DFT results

r2SCAN meta-GGA gives AgZn (Cmcm) a 400–700 nm absorption cross section per volume of a sphere in water in the small-particle limit of 18 μm²/μm³ and a 700–1350 nm absorption cross section per volume of a sphere in water in the small-particle limit of 2.5 μm²/μm³.
r2SCAN meta-GGA gives LaRh6Si4 (P-6m2) a 400–700 nm absorption cross section per volume of a sphere in water in the small-particle limit of 13 μm²/μm³ and a 700–1350 nm absorption cross section per volume of a sphere in water in the small-particle limit of 4.1 μm²/μm³.
r2SCAN meta-GGA predicts that La2Pt6ZnP (Pmmn) has a 400–700 nm absorption cross section per volume of a sphere in water in the small-particle limit of 17 μm²/μm³ and a 700–1350 nm absorption cross section per volume of a sphere in water in the small-particle limit of 6.2 μm²/μm³.
r2SCAN meta-GGA gives ScRu3Sn2 (P-3m1) a 400–700 nm absorption cross section per volume of a sphere in water in the small-particle limit of 11 μm²/μm³ and a 700–1350 nm absorption cross section per volume of a sphere in water in the small-particle limit of 5.5 μm²/μm³.
r2SCAN meta-GGA predicts that Mg3Au (P-3c1) has a 400–700 nm absorption cross section per volume of a sphere in water in the small-particle limit of 13 μm²/μm³ and a 700–1350 nm absorption cross section per volume of a sphere in water in the small-particle limit of 3.7 μm²/μm³.
r2SCAN meta-GGA gives MgPd2In (Cmcm) a 400–700 nm absorption cross section per volume of a sphere in water in the small-particle limit of 36 μm²/μm³ and a 700–1350 nm absorption cross section per volume of a sphere in water in the small-particle limit of 2.0 μm²/μm³.
r2SCAN meta-GGA gives FeNi2InN (P4/mmm) a 400–700 nm absorption cross section per volume of a sphere in water in the small-particle limit of 12 μm²/μm³ and a 700–1350 nm absorption cross section per volume of a sphere in water in the small-particle limit of 5.7 μm²/μm³.
r2SCAN meta-GGA gives Sc6Ni5Ir (Cmmm) a 400–700 nm absorption cross section per volume of a sphere in water in the small-particle limit of 20 μm²/μm³ and a 700–1350 nm absorption cross section per volume of a sphere in water in the small-particle limit of 8.5 μm²/μm³.
r2SCAN meta-GGA gives SrRhCu2 (R-3m) a 400–700 nm absorption cross section per volume of a sphere in water in the small-particle limit of 16 μm²/μm³ and a 700–1350 nm absorption cross section per volume of a sphere in water in the small-particle limit of 5.3 μm²/μm³.
r2SCAN meta-GGA gives TiAuSi (Pnma) a 400–700 nm absorption cross section per volume of a sphere in water in the small-particle limit of 13 μm²/μm³ and a 700–1350 nm absorption cross section per volume of a sphere in water in the small-particle limit of 4.5 μm²/μm³.
r2SCAN meta-GGA gives Y2CoIrB2N2 (P-4m2) a 400–700 nm absorption cross section per volume of a sphere in water in the small-particle limit of 17 μm²/μm³ and a 700–1350 nm absorption cross section per volume of a sphere in water in the small-particle limit of 6.9 μm²/μm³.
r2SCAN meta-GGA gives MgRh5Ga4 (P4/mmm) a 400–700 nm absorption cross section per volume of a sphere in water in the small-particle limit of 15 μm²/μm³ and a 700–1350 nm absorption cross section per volume of a sphere in water in the small-particle limit of 6.2 μm²/μm³.